Calculated properties

Crystal  System  Method  Remark  Result
aqueous-phase Si–O bond scission by HF in the Si model cluster SiH2(SiH3)-OH  3 further explicit waters, etchant at 1 mol/L, associative path  ωB97M-V/SMD//B3LYP-D4  this method missed its lab check; no saddle was found, so a constrained structure stands in for it  ΔG(separated reactants → Si-O cleavage TS3) at 25 °C 13.3 kJ/mol
H3PO4-assisted hydrolysis of the Si–N bond in the silicon nitride cluster model Si(OH)2F-NHSiH3 in aqueous solution  3 further explicit waters, etchant at 1 mol/L, associative path  r2SCAN-D4/SMD//B3LYP-D4  this method missed its lab check; in ωB97M-V/SMD it lies below a neighboring minimum, so is no barrier from that side  Gibbs free energy change at 25 °C from the isolated reactants to the third transition state (transfer of hydrogen) 23.2 kJ/mol
aqueous cleavage of the Ge-Ge bond of Ge(OH)2-Ge on an edge of a ten-atom cage cut from germanium and capped with H, as on a (100) face (a cluster model of germanium) by HF  3 further explicit waters, etchant at 1 mol/L, associative path  LC-ωPBE-D3(BJ)/SMD//B3LYP-D4  this method missed its lab check; in ωB97M-V/SMD it lies below a neighboring minimum, so is no barrier from that side  Gibbs free energy change at 25 °C from the isolated reactants to the third transition state (transfer of hydrogen) 143.2 kJ/mol; ΔG_TS4 relative to the sum of the isolated reactants (H transfer, T = 25 °C) 137.7 kJ/mol
the aqueous cleavage of the Si-Ge bond of Si(GeH3)3-GeH3 (a cluster model of SiGe) by HF2⁻  3 further explicit waters, etchant at 1 mol/L, associative path  ωB97M-V/SMD//B3LYP-D4  this method missed its lab check; in ωB97M-V/SMD it lies below a neighboring minimum, so is no barrier from that side  Gibbs free energy change at 25 °C from the isolated reactants to the third transition state (transfer of hydrogen) 88.6 kJ/mol
the aqueous cleavage of the Si-Si bond of Si(OH)2F-SiH3 (a cluster model of silicon) by F⁻  3 further explicit waters, etchant at 1 mol/L, associative path  LC-ωPBE-D3(BJ)/SMD//B3LYP-D4  this method missed its lab check; in ωB97M-V/SMD it lies below a neighboring minimum, so is no barrier from that side  Gibbs free energy change at 25 °C from the isolated reactants to the third transition state (transfer of hydrogen) 49.2 kJ/mol
Si-Si bond cleavage in Si(SiH3)2(OH)-SiH3 (a cluster model of silicon) by F⁻ in aqueous solution  1 further explicit water, etchant at 1 mol/L, associative path  DLPNO-CCSD(T)/CBS//B3LYP-D4 plus ωB97M-V/SMD solvation  this method missed its lab check; in ωB97M-V/SMD it lies below a neighboring minimum, so is no barrier from that side; with so few waters the separated reactants lie too high, so the etchant seems too reactive  Gibbs free energy change at 25 °C from the isolated reactants to the third transition state (transfer of hydrogen) 13.8 kJ/mol
F⁻-assisted reaction SiF3-OSiH3 + H2O (aq, Si-O cleavage, SiO2 cluster model)  3 further explicit waters, etchant at 1 mol/L, associative path  ωB97M-V/C-PCM//B3LYP-D4  this method missed its lab check; in ωB97M-V/SMD it lies below a neighboring minimum, so is no barrier from that side  G_rel of the 3rd TS (2 H transfers, T = 25 °C, separated reactants as reference) 2.1 kJ/mol; Gibbs free energy of the fifth transition state (3 H transfers) relative to the separated reactants at 25 °C 27.0 kJ/mol
Si-N bond breaking by F⁻(aq) in SiCN modeled as a Si(CH2SiH3)(OH)2-NHSiH3 cluster  3 further explicit waters, etchant at 1 mol/L, associative path  r2SCAN-D4/SMD//B3LYP-D4  this method missed its lab check; in ωB97M-V/SMD it lies below a neighboring minimum, so is no barrier from that side  G_rel of the 3rd TS (Si–N bond scission with H transfer, T = 25 °C, zero at isolated reactants) 49.5 kJ/mol
GeF3-OSiH3 + HF2⁻ reaction (aqueous, Ge-O cleavage, SiGe oxide cluster model)  3 further explicit waters, etchant at 1 mol/L, associative path  PBE0-D3(BJ)/SMD//B3LYP-D4  this method missed its lab check; in ωB97M-V/SMD it lies below a neighboring minimum, so is no barrier from that side  Gibbs free energy change at 25 °C from the isolated reactants to the third transition state (transfer of hydrogen) -77.9 kJ/mol
the aqueous cleavage of the Si-N bond of Si(NH2)2F-NHSiH3 (a cluster model of silicon nitride) by two HF  3 further explicit waters, etchant at 1 mol/L, its parts already together, associative path  PBE0-D3(BJ)/SMD//B3LYP-D4  this method missed its lab check; in ωB97M-V/SMD it lies below a neighboring minimum, so is no barrier from that side  ΔG(TS3, Si–F formation) vs. separated reactants at 25 °C -46.1 kJ/mol